DFT results

Q: What does PBE+D3(BJ)+SOC give for SnSiO4 (Pc)?
A: The hole effective mass (harmonic mean over directions) is 4.849 m0.